compound	space group	case	method	remark	result
adsorbate-free InAs(001)-β2(2×4)	-	reaction GaCH3(g) → GaCH3* (adsorption of a growth species), slab model with a 2.96 nm² lateral cell	HSE06-D3(BJ)//r2SCAN+rVV10	not checked against measurements	energy change on adsorption ΔE -2.04 eV
W_3 on clean Si(100)-p(2×2) with buckled dimers	-	lowest-energy structure found, unreacted with the surface	r2SCAN+rVV10	this method missed its lab check; may include a change of the surface itself; an atom lies within the surface; rests on an intact structure that is metastable against reacting with the surface	E_form per atom (vs. bulk metal) 2.23 eV; per-atom atomisation energy of the adsorbed cluster into gas-phase atoms, leaving the clean slab 6.12 eV
amorphous multicomponent oxide with In, Ga and Zn cations in a mole ratio of 1:1:4	-	H on metal at interstitial H (charge -1)	HSE06 on r2SCAN geometries	such values missed their lab check, which had only other elements; a learned potential made the glass; some sites include a lasting rearrangement of the glass; most sites probably have a lower form	²H quadrupole coupling e²qQ/h (C_Q), average magnitude over 24 sites 0.059 MHz; minimum magnitude of the ²H quadrupolar coupling constant C_Q over 24 sites 0.031 MHz; highest absolute value of C_Q(²H) across 24 sites 0.084 MHz; site-to-site variation in the absolute ²H quadrupole coupling constant C_Q (1σ, 24 sites) 0.016 MHz; size of the quadrupole coupling C_Q of ²H, mean over the 4 sites where it's bonded to 1 In and 1 Zn 0.060 MHz; size of the quadrupole coupling C_Q of ²H, mean over the 9 sites where it's bonded to 2 Zn 0.057 MHz
AlN(0001) slab with three F adatoms per four first-layer Al atoms	-	surface Al atom (bonded to 3 N, and to C of the adsorbate; 1.7 Å below the adsorbate-free surface's top heavy atom; Al-N 1.90 to 1.91 Å, Al-adsorbate C 2.08 Å) beside intact adsorbed GaMe3, adsorbed at an areal density of 1.00/nm²	r2SCAN ΔSCF on r2SCAN+rVV10 geometries	its lab check passed, but had no case like this; the slab has an unscreened polarization field; the slab's own field lowers the top's lines by roughly 0.55 eV against the substrate's; its calibration, in a metal, may not carry over; at best metastable, as a reacted form is lower; a bond of the surface opens	Al 2p3/2 BE (vs. E_vac of the adsorbate-free surface, one-point calibration to experiment) 79.90 eV
SiC	F-43m	H_i at the 90° Si-core Shockley partial, Burgers vector 1/6⟨112⟩, line along ⟨110⟩, glide plane (111), core structure: glide set, with the double-period reconstruction, one defect per 12.3 Å of line	HSE06 on r2SCAN geometries	not checked against measurements	stable q (core site, E_F − E_V = E_g/2) 1 e; lowest-formation-energy charge state in the bulk crystal, E_F at midgap 1 e; charge transition level ε(+1/-1) at the dislocation core, relative to the bulk VBM 2.06 eV; (+1/-1) transition level above the bulk valence band maximum for the defect in bulk material 1.75 eV
breakup of surface-bound CH3OH into adsorbed CH3 and OH fragments on the (211) face of iridium already carrying 9.1 CO per square nanometer	-	slab area 1.09 × 10⁻¹⁴ cm² per cell	r2SCAN+rVV10//rev-vdW-DF2	the same calculation in rev-vdW-DF2 missed its lab check on clean surfaces' barriers; only an estimate, as no saddle converged	activation barrier relative to the adsorbed reactant 1.80 eV; reverse activation energy relative to the separately adsorbed products 1.40 eV; transition-state energy referenced to the vapour-phase reactant 0.94 eV; transition-state destabilization relative to the clean surface, both energies referenced to the gas (positive = less stable) 0.45 eV
NiAl	Pm-3m	chromium diffusion by exchange with a vacancy, substitutional on the Ni site, paired with V_Ni	optB86b-vdW on r2SCAN geometries	the same calculation in r2SCAN missed its lab check; an upper bound	activation energy of diffusion at a fixed vacancy concentration 2.48 eV
F diffusion along the Σ5 (310)[001] symmetric tilt grain boundary in fcc Cu	-	-	RPBE	the same calculation in r2SCAN missed its lab check	activation energy for diffusion along [001] (including any defect formation energy) 0.50 eV; activation energy for diffusion along [1-30] (including any defect formation energy) 0.93 eV; minimum activation energy over directions, referenced to bulk diffusion -0.54 eV; ΔQ + E_seg for the direction of lowest activation energy, with ΔQ = Q_gb − Q_bulk -1.48 eV
uncovered, distorted (100) face of TaN in its cubic phase	-	W atom (bonded to 5 Cl, and to N and 2 Ta of the surface) of intact adsorbed WCl5, adsorbed at an areal density of 0.65/nm²	PBEsol ΔSCF on r2SCAN+rVV10 geometries	not checked against measurements; the thin slab distorts; the surface is metastable, as it has a lower form; the slab is probably too thin, so it may be 0.4 eV off; less sure for a transition metal in a compound	XPS chemical shift of W 4f7/2 vs. W bonded to 6 F in WF6(g) (adsorbate-free surface work function added) -9.71 eV
surface reaction SiH2I2_ad → SiH2I_ad + I_ad on Si-terminated WSi2(112) (tetragonal phase) in the presence of 6.4 coadsorbed Br per nm²	-	slab area 1.24 × 10⁻¹⁴ cm² per cell	optB88-vdW//rev-vdW-DF2	the same calculation in rev-vdW-DF2 missed its lab check on clean surfaces' barriers; the surface itself rearranges; the layer has a lower arrangement that the search missed; the layer rearranges into a higher form than its reference, and a lower one may exist	activation barrier relative to the adsorbed reactant 1.91 eV
In-Ga-O in the amorphous phase (In:Ga at. ratio 1:2)	-	O atom (bonded to 2 In and 2 Ga at 1.85 to 2.26 Å), no defects, quench #8	r2SCAN with semicore states	such values missed their lab check; a learned potential made the glass	¹⁷O quadrupolar coupling constant C_Q 2.99 MHz
hydroxylated (0001) slab of hexagonal La2O3 (OH coverage: 10.0 nm⁻²)	-	surface O atom (bonded to H and 2 La, and to Zr of the adsorbate; level with the adsorbate-free surface's top heavy atom) beside the adsorbed product of the step O-Zr(NMe2)3* + H2O → O-Zr(NMe2)2(OH)* + HNMe2 (earlier: Zr(NMe2)4 binds at O-H and loses NMe2 as HNMe2), adsorbed at an areal density of 0.83/nm²	HSE06 ΔSCF on r2SCAN+rVV10 geometries	its lab check passed, but had no case like this; one of several forms of this termination; the surface is metastable, as it has a lower form; the substrate's O line converged slowly; the product may have lower forms; a little less sure, as it converged slowly	O 1s chemical shift referenced to the substrate's own O 1s line 2.70 eV